First-principles data

Task: estimate the evGW0@r2SCAN result for Ga$_2$Ca$_3$O$_6$ (space group I4/mmm, tetragonal) (uniaxial strain ∥ [100]: +2%).
Answer: calculated lowest direct bandgap 4.493 eV and median optical transition energy E$_{med}$ 10.86 eV

Q: What does hybrid DFT (HSE06) give for BeHgZn2Te4 (space group R3m, rhombohedral)?
A: The calculated lowest direct bandgap is 1.489 eV and the reciprocal of the direction-averaged inverse hole effective mass is 0.271 m0.

Task: estimate the SCAN result for HfFr$_2$H$_6$ (space group P$\bar{3}$m1, trigonal).
Answer: calculated lowest direct bandgap 2.396 eV

Task: estimate the hybrid DFT (HSE06) result for Mg$_4$Rb$_2$Cs$_2$Sb$_3$As (space group I4mm, tetragonal) (lattice parameters set to Cs$_2$K$_2$Mg$_4$Sb$_3$As values).
Answer: calculated lowest direct bandgap 1.738 eV, reciprocal of the direction-averaged inverse hole effective mass 0.514 m0, arithmetic mean of the Voigt and Reuss shear moduli 13.45 GPa, Young's modulus (Voigt–Reuss–Hill average) 33.34 GPa, C$_{11}$ 54.52 GPa and C$_{12}$ 7.93 GPa

Task: estimate the hybrid DFT (HSE06) result for ZrAgCu$_2$LiSe$_4$ (space group P$\bar{4}$2m, tetragonal).
Answer: calculated lowest direct bandgap 2.707 eV

Q: What does LAK give for SbSO (space group I4/mmm, tetragonal)?
A: The calculated lowest direct bandgap is 1.087 eV.

Q: What does DFT (LDA) give for C$_4$H$_3$BrN$_2$ (space group P2$_1$/c, monoclinic) (at 2 gigapascals)?
A: The calculated lowest direct bandgap is 3.005 eV.

Q: What does N12-SX give for C$_6$H$_8$B$_2$O$_4$ (space group P$\bar{1}$, triclinic) (ε$_{biax}$ = +2.4% in the (010) plane)?
A: The calculated lowest direct bandgap is 4.458 eV.

Q: What does HSE06+D3 give for C9H7P3 (space group P-1) (+2% biaxial strain in the (001) plane, other dimensions held)?
A: The calculated lowest direct bandgap is 1.978 eV, the E$_{strain}$ is -0.287 meV per atom and the mean in-plane stress σ$_∥$ (positive = tensile) is 0.211 GPa.

Task: estimate the hybrid DFT (HSE06) result for InScY$_2$Na$_4$S$_8$ (space group C2/m, monoclinic).
Answer: calculated lowest direct bandgap 2.213 eV and reciprocal of the direction-averaged inverse hole effective mass 0.566 m0

Q: What does GW (G0W0 from HSE06) give for GaAlCs$_2$C$_4$O$_{12}$ (space group P$\bar{1}$, triclinic)?
A: The calculated lowest direct bandgap is 7.515 eV.

Task: estimate the mBJ result for InScY$_2$Na$_4$Te$_8$ (space group C2/m, monoclinic).
Answer: calculated lowest direct bandgap 0.387 eV